Q: What does RPBE give for an alpha-quartz germanium(IV) oxide(0001) slab [P3₂21] (11.4 Å thin film) (remark: doubtful: it includes the strain energy of another functional's geometry)?
A: The surface energy is 0.57 J/m2.

Task: estimate the PET-OMat-S (machine-learned potential) result for the (11-20) surface of InGaAlSb3 [P3m1] (6.6 Å film).
Answer: surface energy 0.43 J/m2

Q: What does RPBE give for the (010) surface of Sc4AlInN6 [Cmmm] (6.7 Å film) (remark: doubtful: it includes the strain energy of another functional's geometry)?
A: The surface energy is 0.75 J/m2.

Task: estimate the PBEsol result for a tetragonal tungsten silicide(001) slab (15.6 Å thin film).
Answer: surface energy 2.82 J/m2

Q: What does PET-OMAD-S (machine-learned potential) give for a D022 zirconium trialuminide(100) slab [I4/mmm] (7.9 Å thin film)?
A: The surface energy is 1.79 J/m2.

Q: What does PBEsol give for an InGaN₂(112̄0) slab [R3m] (8.4 Å thin film)?
A: The surface energy is 1.45 J/m2.

Q: What does PET-OMat-S (machine-learned potential) give for a La₂PtAu(010) slab [Amm2] (3.9 Å thin film)?
A: The surface energy is 0.76 J/m2.

Q: What does PET-OMat-S (machine-learned potential) give for an α-Sr₂VO₄(001) slab [I4/mmm] (6.3 Å thin film)?
A: The surface energy is 0.59 J/m2.

Task: estimate the PBE result for a HfZrN₂(110) slab [P4/mmm] (6.9 Å thin film).
Answer: surface energy 1.40 J/m2

Task: estimate the r2SCAN result for a (110) slab of vacancy-ordered double perovskite cesium hexachlorotungstate(IV) (3.6 Å thin film).
Answer: surface energy 0.15 J/m2

Task: estimate the rev-vdW-DF2 result for the (11-20) surface of ZnSiN2 [R-3m] (8.5 Å film) (remark: doubtful: it includes the strain energy of another functional's geometry).
Answer: surface energy 1.88 J/m2

Task: estimate the PBEsol result for the (11-20) surface of Cd4SSeTe2 [R3m] (6.6 Å film).
Answer: surface energy 0.29 J/m2